F–H bond scission in adsorbed HF on Mo(110) with a F precoverage of 10.7 × 10^14 cm⁻², supercell area of 1.12 nm²
functional: RPBE//rev-vdW-DF2
remark: an adsorbed state may be short-lived; the layer has a lower arrangement that the search missed; the layer rearranges into a higher form than its reference, and a lower one may exist
transition-state energy relative to the adsorbed reactant: 0.49 eV

the reaction Ru(acac)3* → Ru(CH3C(O)CHC(CH2)O)(acac)2* + H* on Ru(0001), acac: acetylacetonate
functional: RPBE//rev-vdW-DF2
remark: an adsorbed state has a lower form, perhaps behind a barrier; the reactant is unbound in this method, so this means little
transition-state energy relative to the adsorbed reactant: 0.24 eV

Ta(HF)NF3* → TaNF3* + HF* on the N-terminated ε-TaN(10-11) surface
functional: RPBE//rev-vdW-DF2
remark: freeing the products takes more than this barrier; only an estimate, as no saddle converged; a reactant or product has no intact minimum; further bonds break past the saddle
transition-state energy relative to the adsorbed reactant: 0.04 eV

breakdown of CHCHCHCC already adsorbed on Al-terminated θ-CuAl2(001) into co-products CHCHCH* and C2*
functional: RPBE//rev-vdW-DF2
transition-state energy relative to the adsorbed reactant: 0.94 eV

dissociation of adsorbed SiH3SiH2SiH2 into adsorbed SiH3SiH2 and SiH2 on Si-terminated C49 TiSi2(021) (lattice parameters a < c < b)
functional: optB88-vdW//rev-vdW-DF2
remark: the same calculation in rev-vdW-DF2 missed its lab check
transition-state energy relative to the adsorbed reactant: 0.68 eV

reaction Ir(EtCp)(chd)* → Ir(chd)* + (EtCp)* on Ir(111), chd: 1,3-cyclohexadiene
functional: optB88-vdW//rev-vdW-DF2
remark: the same calculation in rev-vdW-DF2 missed its lab check; DFT didn't follow the whole path; the saddle is mainly another motion than the bond's breaking
transition-state energy relative to the adsorbed reactant: 0.55 eV
transition-state level on the energy profile, with the gas-phase reactant as zero: -0.84 eV

bond cleavage in MoO(NH)Cl3* yielding MoONCl3* and H* on the Mo/N-terminated (001) facet of β-phase Mo2N
functional: RPBE//rev-vdW-DF2
remark: a much lower path may exist
transition-state energy relative to the adsorbed reactant: 2.04 eV

*RhH(CO) → *Rh(CO) + *H over Rh(111)
functional: optB88-vdW//rev-vdW-DF2
remark: the same calculation in rev-vdW-DF2 missed its lab check
transition-state energy relative to the adsorbed reactant: 0.21 eV

*CH3CH2CHC → *CH3CHCHC + *H over Co(0001)
functional: optB88-vdW//rev-vdW-DF2
remark: the same calculation in rev-vdW-DF2 missed its lab check
transition-state energy relative to the adsorbed reactant: 0.88 eV

the reaction WBr5* → WBr4* + Br* on Si-terminated tetragonal WSi2(112)
functional: RPBE//rev-vdW-DF2
remark: the barrier may be too low, as DFT didn't follow the whole path; the top lies below the separated reactants or products
transition-state energy relative to the adsorbed reactant: -0.02 eV
transition-state level on the energy profile, with the gas-phase reactant as zero: -1.77 eV

CH3CO(a) → CH2CO(a) + H(a) on the Si-terminated (111) face of CoSi2
functional: optB88-vdW//rev-vdW-DF2
remark: the same calculation in rev-vdW-DF2 missed its lab check
transition-state energy relative to the adsorbed reactant: 1.30 eV

the reaction CH3NH* → CH2NH* + H* on Al-terminated Al3Ta(110)
functional: r2SCAN+rVV10//rev-vdW-DF2
remark: the same calculation in rev-vdW-DF2 missed its lab check
transition-state energy relative to the adsorbed reactant: 1.92 eV

reaction Hf(HN(CH3)2)(N(CH3)2)2(NH)* → Hf(N(CH3)2)2(NH)* + HN(CH3)2* on Hf/N-terminated HfN(100)
functional: optB88-vdW//rev-vdW-DF2
remark: the same calculation in rev-vdW-DF2 missed its lab check; the program warned about an electronic state
transition-state energy relative to the adsorbed reactant: 1.10 eV

cyclo[CCHCH2CHCHCHCHCH]* → cyclo[CCCH2CHCHCHCHCH]* + H* on Si-terminated IrSi(011) (b < a < c)
functional: r2SCAN+rVV10//rev-vdW-DF2
remark: the same calculation in rev-vdW-DF2 missed its lab check
transition-state energy relative to the adsorbed reactant: 1.12 eV

decomposition SiHF* → SiF* + H* over Si-terminated PtSi(011), indexed with b < a < c
functional: optB88-vdW//rev-vdW-DF2
remark: the same calculation in rev-vdW-DF2 missed its lab check; the barrier may be too low, as DFT didn't follow the whole path
transition-state energy relative to the adsorbed reactant: 0.53 eV

CHNH(a) → CNH(a) + H(a) on the Si-terminated (110) face of Mo3Si
functional: RPBE//rev-vdW-DF2
transition-state energy relative to the adsorbed reactant: 1.10 eV

surface dissociation step HCHO* + * → HCO* + H* on N/Ti-terminated TiN(100)
functional: RPBE//rev-vdW-DF2
transition-state energy relative to the adsorbed reactant: 1.39 eV
transition-state level on the energy profile, with the gas-phase reactant as zero: 0.70 eV

surface dissociation step SiH2Cl* + * → SiHCl* + H* on Ni/Si-terminated NiSi(111)
functional: r2SCAN+rVV10//rev-vdW-DF2
remark: the same calculation in rev-vdW-DF2 missed its lab check
transition-state energy relative to the adsorbed reactant: 0.36 eV

Al(CH3)2Cl2(a) → Al(CH3)2Cl(a) + Cl(a) on the Al-terminated (110) face of Al3Ti
functional: optB88-vdW//rev-vdW-DF2
remark: the same calculation in rev-vdW-DF2 missed its lab check; the saddle is mainly another motion than the bond's breaking
transition-state energy relative to the adsorbed reactant: 0.49 eV

AlCl3* → AlCl2* + Cl* on Al-precovered Al/Ni-terminated NiAl(110) (12.8 Al/nm²), supercell area of 0.94 nm²
functional: rev-vdW-DF2
remark: this method missed its lab check on clean surfaces' barriers; the barrier may be too high, as the path starts above the reactants' lowest state; the surface itself rearranges
transition-state energy relative to the adsorbed reactant: 0.51 eV
transition-state level on the energy profile, with the gas-phase reactant as zero: -1.14 eV
E_TS(covered) − E_TS(clean), both relative to the gas phase: 0.20 eV

reaction Al(MeCp)I2* → Al(MeCp)I* + I* on Al/Sc-terminated Al3Sc(111)
functional: RPBE//rev-vdW-DF2
transition-state energy relative to the adsorbed reactant: 0.14 eV
transition-state level on the energy profile, with the gas-phase reactant as zero: -0.67 eV

C2 dissociation (C2* → 2 C*) on the mixed Al/Ir termination of IrAl(110)
functional: optB88-vdW//rev-vdW-DF2
remark: the same calculation in rev-vdW-DF2 missed its lab check; the surface itself rearranges; only an estimate, as no saddle converged
transition-state energy relative to the adsorbed reactant: 2.31 eV

scission of Ni(CH2CHCH2)* into Ni(CH2CCH2)* and H* on the (100) face of the δ phase of Ni2Si terminated by Ni (axes b < a < c)
functional: rev-vdW-DF2
remark: this method missed its lab check; the barrier may be too low, as DFT didn't follow the whole path
transition-state energy relative to the adsorbed reactant: 1.03 eV

reaction Ti(N(CH3)2)2* → Ti(CH3NCH2)(N(CH3)2)* + H* on Si-terminated TiSi(210) (axes b < c < a)
functional: rev-vdW-DF2
remark: this method missed its lab check; the barrier may be too low, as DFT didn't follow the whole path
transition-state energy relative to the adsorbed reactant: 0.67 eV